First-principles data

Compound; System; Method; Remark; Quadrupole coupling C_Q of ¹⁷O [MHz]; Field-gradient asymmetry η
amorphous InGaZnO4 (a-InGaZnO4); "O atom (bonded to 1 In, 1 Ga and 1 Zn; 3.62 Å from the defect) at an O vacancy holding one H (charge -1; as H on metal; the missing O was bonded to 1 In, 1 Ga and 1 Zn; nearest metals Ga at 1.4 Å, In at 1.7 Å, Zn at 2.2 Å, Zn at 3.3 Å and In at 3.5 Å)"; DFT-r2SCAN; "such values missed their lab check; a learned potential made the glass; metals trap two of the electrons, and in HSE06 such forms are almost never as stable as charge +1"; 4.54; 0.55